the reaction Ru(tmm)(CO)3* + O* → Ru(CO)3* + CH2C(CH2)CH2O* on Ru(10-15), tmm: trimethylenemethane by r2SCAN+rVV10//rev-vdW-DF2 (remark: this method puts whole depositions too far uphill) → reaction energy (each species adsorbed separately) 0.38 eV
amorphous In-Ga-Zn-O (In:Ga:Zn = 1:3:2), Ga atom (neighbours O at 1.83, 1.86 and 1.86 Å; nearest metal Ga at 3.11 Å; 1.57 Å from the defect) with the most spin in its sphere at an O vacancy (charge +1; the missing O was bonded to 2 Ga and 1 Zn; nearest metals Ga at 1.6 Å, Zn at 1.9 Å, Ga at 2.5 Å, Ga at 3.0 Å and In at 3.5 Å) by HSE06 on r2SCAN geometries (remark: a learned potential made the glass; it may ionize in a larger cell; this form is never the stable one in HSE06) → net s spin on the atom (in its PAW sphere) 0.143 electrons, net p spin on the atom (in its PAW sphere) 0.115 electrons, net d spin on the atom (in its PAW sphere) 0.004 electrons
gaseous SiH3F by PBE0-D3(BJ) → dipole moment 1.30 D, HOMO energy -9.79 eV, theoretical HOMO-LUMO gap 9.32 eV, zero-point energy 71.4 kJ/mol, standard entropy at 298 K 239 J/(mol K)
reaction Mo(PhEt)2* → Mo(cyclo[C(CHCH3)CHCHCHCHCH])(PhEt)* + H* on Mo(110), PhEt: ethylbenzene by RPBE//rev-vdW-DF2 → energy of the transition state relative to the gas-phase reactant 0.68 eV
Al(Me-amd) adsorbed on Al-terminated θ-CuAl2(001) precovered with 8.2 N per nm², 1.46 nm² cell, Me-amd: N,N'-dimethylacetamidinate by optB88-vdW//rev-vdW-DF2 (remark: the same calculation in rev-vdW-DF2 missed its lab check on clean surfaces; the surface itself rearranges; the search may have missed a lower arrangement of the layer; may include a further rebuilding of the surface; it binds differently on the clean surface) → change in adsorption energy from the clean surface (positive if weaker) -0.09 eV
bare α-Al2O3(0001), ordered monolayer of the carboxylic acid C13H10O2 (R-COOH → RCOO* + H*, R = biphenyl-4-yl, H* on a surface anion), 2.56 molecules per nm², 1 per cell by r2SCAN+rVV10 on rev-vdW-DF2 geometries (remark: this kind of calculation missed its lab check; such changes were mostly too negative) → change in work function on coating (the step in the vacuum level, with no band bending) -1.43 eV
gas-phase reaction ZnMe(OMe) → Zn(OMe) + Me by a collision-limit estimate on CCSD(T)//PBE0-D3(BJ) (remark: not checked against measurements) → log10 of an upper bound on the high-pressure rate constant in s⁻¹ (200 °C) -18.2, log10 of an upper bound on the high-pressure rate constant in s⁻¹ (300 °C) -11.9, log10 of an upper bound on the high-pressure rate constant in s⁻¹ (400 °C) -7.5
Cu (No. 225), freestanding (110) thin film (t = 0.76 nm), 6 atomic layers thick, top surface covered by an ordered nitrogen overlayer at 5.5 atoms nm⁻², T = 300 K, current ∥ [1-10] by PBEsol on rescaled r2SCAN geometries (remark: not checked against measurements) → ballistic conductance per width 4.10 G₀/nm, ballistic conductance per cross-sectional area 0.420 ×10¹⁵ S/m², ratio to the bulk's ballistic conductance per area 0.355, ratio to the bulk's conductivity (at the same constant relaxation time) 0.194, ratio to the clean film's ballistic conductance (along the same crystal direction) 0.312